Computed values

Cu1 Sb2 U1 [P21/m] was studied in r²SCAN, where its mean atomic volume equals 23.4 Å³ per atom.

an Al1 Ho1 Ni1(21-30) slab [P-62m] (no spin) was studied in r²SCAN, where its surface energy σ equals 1.59 J/m2.

Within r²SCAN, a dilute S impurity in C3 Mo2 Ti2 [C2/m] is found to have a solution energy of S on the C site of 0.01 eV, an enthalpy of solution of S substituting for C at the solubility limit of 2.36 eV and a change in supercell volume on replacing one carbon atom with sulfur of 9.6 Å³.

B1 Mo2 [Cmcm] was studied in r²SCAN, where its magnetic moment per atom equals 0.00 μB/atom.

Within HSE06, As1 Ge1 P1 Zn1 [I212121] is found to have a formation energy of -0.25 eV atom⁻¹.

ordered Mg0.125Zn1.875SiO5 [P1] was studied in r²SCAN, where its modulus of elasticity in shear equals 32 GPa and its modulus of elasticity equals 86 GPa.

a ZrSi2-type HfSi2(001) slab was studied in r²SCAN+rVV10, where its surface energy σ equals 1.74 J/m2.

CdZn2Se3 [Cc] (temperature: 300, carriers: electrons, doping: 19) was studied in AMSET in r²SCAN with spin-orbit coupling, where its AMSET electron drift mobility at T = 300 K equals 465 cm²/Vs, its Seebeck coefficient calculated with AMSET at 300 K and an electron concentration of 10¹⁹ cm⁻³ equals -86 uV/K and its AMSET power factor at 300 K and optimal electron doping equals 5.6 μW/(cm K²).

a Hf5 K4 O12(20-23) slab [P-3m1] was studied in r²SCAN+rVV10, where its surface energy σ equals 1.30 J/m2.

Hf15 O32 V1 [P1] was studied in r²SCAN, where its formation energy equals -3.71 eV atom⁻¹.

O1 Sc3 Sn1 [Cmcm] was studied in r²SCAN+rVV10, where its modulus of elasticity in shear equals 72 GPa and its modulus of elasticity equals 175 GPa.

As1 Cu1 Ge1 Te1 [I212121] was studied in HSE06, where its theoretical energy gap equals 0.49 eV.

Within r²SCAN, the (111) surface of Sc3MgPt2 [Fd-3m] is found to have a surface energy σ of 1.23 J/m2.

ordered Hg0.0625Zn0.9375TiO3 [R3] was studied in r²SCANh, where its formation energy equals -2.63 eV atom⁻¹.

The point defect v_S^0 in Hg2 Mg1 S1 Se2 [Cmc21] was studied in HSE06, where its change in net spin moment caused by a single vacancy equals 0.00 μ_B.

Within r²SCAN, BaAu3Ga2 [Cmcm] is found to have a mean atomic volume of 22.0 Å³ per atom.

Within r²SCAN, C1 P1 V3 [Cmcm] is found to have a formation energy of -0.79 eV atom⁻¹.

Within r²SCAN, the (110) surface of ZnBeSe2 [I-42d] is found to have an E_ads of NH3 (r2SCAN) of -1.49 eV.

Within r²SCAN, Ga1 O2 Sn1 [R-3m] is found to have a modulus of elasticity in shear of 62 GPa and a modulus of elasticity of 163 GPa.

The (010) surface of YIrCd2 [Cmcm] was studied in r²SCAN, where its E_vac − E_F equals 3.24 eV.

Within the study of doping limits (r²SCAN, against HSE06's band edges), Hf1 O3 Sr1 [Pnma] is found to have an E_C − E_F at the n-type doping limit of 0.08 eV and a lowest Fermi level attainable by p-type doping, referenced to the VBM of 0.97 eV.

an orthorhombic LaTiO3(121) slab [Pnma] was studied in r²SCAN+rVV10, where its E_vac − E_F equals 2.92 eV.

Within r²SCAN, F48 In8 Ir1 P7 [P-1] is found to have a K_0 of 14 GPa.

Cu6 Hf1 Si2 [P4/mmm] was studied in r²SCANh, where its mean atomic volume equals 12.9 Å³ per atom.

P1 S2 Zr2 [R-3m] was studied in r²SCAN+rVV10, where its mean atomic volume equals 21.0 Å³ per atom.

Within r²SCAN, Sr16Sc31SbO64 [Cm] is found to have a density of 4.61 g/cm3, an energy relative to the most stable decomposition products of 48 meV atom⁻¹ and an E_coh per atom of 6.57 eV atom⁻¹.

H6 Os1 Sr2 [Fm-3m] was studied in an optimally tuned hybrid with spin-orbit coupling, where its theoretical energy gap equals 3.95 eV.

Within r²SCAN, Ag1 Al1 Te2 [I-42d] is found to have a modulus of elasticity in shear of 17 GPa and a modulus of elasticity of 47 GPa.

ScRh3B [Pm-3m] was studied in r²SCAN+rVV10, where its modulus of elasticity in shear equals 108 GPa and its modulus of elasticity equals 278 GPa.

Within r²SCAN+rVV10, without spin-orbit coupling, averaged at 300 K, over all directions, melilite-type Ba2MgGe2O7 is found to have a direction-averaged hole mass of 10.43 mₑ.

Ir3 Mg3 Si8 [F-43m] was studied in r²SCAN, where its density equals 6.39 g/cm3, its energy relative to the most stable decomposition products equals 3 meV atom⁻¹, its E_coh per atom equals 5.04 eV atom⁻¹ and its DOS at E_F equals 0.41 per eV per atom.

Li12Cd6In [R-3] was studied in r²SCAN, where its theoretical energy gap equals 0.00 eV.